[r2SCAN+D4] MoO3·H2O (P21): calculated density = 3.79 g cm⁻³; vs experiment: H2MoO4 (phase not stated): density = 3.112 g/cm³
[optB86b-vdW] BiCl3 (P63/m): magnetic moment per atom = 0.0 μB/atom
[r2SCAN+rVV10] RbCrI3 (C2/c) (remark: or more): heaviest principal electron mass = 50 m0
[r2SCAN with independent particles and HSE06's gap, where absorption reaches 1 per μm] CsCu3O2 (P-3m1) (remark: by direct transitions alone, 0.15 eV above the indirect gap): photon energy at α = 1 × 10⁴ cm⁻¹ = 2.94 eV
[strained cells' levels (r2SCAN, without spin-orbit coupling)] Mg2PoI2 (R-3m), temperature: 300, bands: hse06, carriers: holes, doping: 19: deformation potential E_def of the valence band = 3.0 eV
[r2SCAN+rVV10 with independent particles and HSE06's gap] Li4SrSb2 (R-3m): electronic contribution to the relative permittivity at the independent-particle level = 8.12, spread of the absorption onset energy E_onset between polarisations = 0.07 eV, maximum theoretical power conversion efficiency (PCE) of a solar absorber layer 500 nm thick = 6.8 %, absorption coefficient at 589 nm = 0.03 per μm
[PBEsol, from the optical spectrum] V2Pd (P4/nmm), wavelength: 633, thickness: 10: free-carrier plasma frequency ωp = 4.53 eV
[HSE06 hybrid DFT] chalcopyrite CuGaSe2: calculated band gap = 1.4 eV; vs experiment: band gap = 1.63 eV (chalcopyrite, 298 K, one of two listed values)
[r2SCAN+rVV10 with independent particles and HSE06's gap, where absorption reaches 1 per μm] NbOBrCl (C2), gap: HSE06, wavelength: 589, thickness: 500 (remark: by direct transitions alone, 0.27 eV above the indirect gap): photon energy at α = 1 × 10⁴ cm⁻¹ = 2.07 eV
[r2SCAN+rVV10] RbIr2Sb2 (I4/mmm): magnetic moment per atom = 0.0 μB/atom
[DFT (PBEsol)] NaCl-type CaSe: average linear CTE at room temperature from full quasi-harmonic PBEsol calculations = 15.9 10⁻⁶/K, PBEsol thermal expansion mode cancellation ratio −α_neg/α_pos at room temperature = 0.0 %
[r2SCAN+rVV10] Ti2O3F2·4H2O (C2/m): E_form = -1.9 eV atom⁻¹
[DFT (PBEsol)] CaAs (P-62m): E_form = -1.1 eV atom⁻¹
[r2SCAN meta-GGA] LiNiGe (P4/nmm), wavelength: 633, thickness: 10: lowest plasma energy Ep over electric-field directions = 1.64 eV, reflectance (633 nm) = 60 %, localized surface plasmon resonance quality factor −ε1/ε2 at 633 nm = 0.44, L* value = 80, a* = -2, CIE b* = 18
[r2SCAN meta-GGA] skutterudite RuSb3 (remark: the magnetic order is undecided): magnetic moment per atom = 0.0 μB/atom
[r2SCAN+rVV10] skutterudite Ge3Ir2Se3: volume per atom = 20 Å3/atom
[r2SCAN+rVV10] Be5Te3Se2 (I-4m2): magnetic moment per atom = 0.0 μB/atom
[DFT (PBEsol)] OsGa2Sn (P42/mnm): E_form = 0.0 eV atom⁻¹
[r2SCAN+rVV10] BaZnSb2 (P4/nmm): hyperbolic bandwidth = 1.13 eV, CIELAB chroma C*ab = 16, L* value = 63, a* = 2, CIE b* = -16, lowest plasma energy Ep over electric-field directions = 0.74 eV
[DFT (PBE)] TiTa2 (I4/mmm), wavelength: 633, thickness: 10: lowest plasma energy Ep over electric-field directions = 5.34 eV, reflectance (633 nm) = 50 %, localized surface plasmon resonance quality factor −ε1/ε2 at 633 nm = 0.27, L* value = 72, a* = 5, CIE b* = -3
[r2SCAN+rVV10] In3NbS2 (P-6m2): calculated density = 6.23 g cm⁻³, E_compound − E_competing phases = 12 meV per atom, atomisation energy per atom = 4.17 eV atom⁻¹, Fermi-level density of states = 0.32 per eV per atom
[r2SCAN, of the electrons alone, at long wavelengths] LiCd2Br2Cl3 (P3m1): birefringence Δn = 0.151, index of refraction (n) = 1.805
[DFT (PBEsol)] LiRuCuSi (P4/nmm): calculated density = 7.00 g cm⁻³, Fermi-level density of states = 0.27 per eV per atom
[r2SCAN meta-GGA] RbHgF3 (P21/m): calculated density = 4.65 g cm⁻³, atomisation energy per atom = 2.87 eV atom⁻¹
[r2SCAN meta-GGA] ScAl3C3 (R3m) (remark: without LO-TO splitting): maximum zone-center phonon frequency (no LO-TO splitting) = 758 cm⁻¹
[PBEsol with the coupling to phonons] BaSr2 (Immm): Sommerfeld constant γ = 5.53 mJ/(mol K²)
[r2SCAN meta-GGA] LiMgSn4 (Pmmm): E_form = 0.0 eV atom⁻¹
[r2SCAN meta-GGA] ThAsSe (P4/nmm): solar absorptance of a flat surface = 53 %, visible light transmittance of a film 200 nm thick = 2 %, reflectance (633 nm) = 27 %, localized surface plasmon resonance quality factor −ε1/ε2 at 633 nm = 0.00, reflectance contrast between polarisations at 633 nm = 10 points
[r2SCAN meta-GGA] Pt4Zn5Ge3 (P-43m): logarithmic average phonon frequency ω_log = 6.5 meV, intrinsic London penetration depth calculated with r²SCAN = 43 nm, ξ0 (clean limit, r2SCAN) = 160 nm, Fermi-surface variation of the superconducting energy gap Δ calculated with r2SCAN = 24 %, twice the first moment of the Eliashberg function α²F(ω) in r2SCAN = 110 meV²
[r2SCAN+rVV10] LaIn2I5 (Amm2): electron density-of-states effective mass = 3.87 m0, minimum directional electron effective mass = 3.16 m0, energy of the next band above the CBM at the same k-point, relative to the CBM = 0.19 eV, valence-band DOS effective mass = 1.55 m0, lowest hole effective mass in any crystal direction = 0.32 m0, separation ΔE between the top valence band and the next lower band at the hole band edge = 0.18 eV
[r2SCAN+rVV10] wurtzite InAs (P63mc): calculated density = 5.60 g cm⁻³, E_compound − E_competing phases = 7 meV per atom, atomisation energy per atom = 3.21 eV atom⁻¹; vs experiment: InAs (F-43m): density = 5.66 g/cm³ (300 K), cohesive energy = 145 kcal/mol, or 3.14 eV per atom
[r2SCAN meta-GGA] ThCdGe (I4/mmm): volume per atom = 24 Å3/atom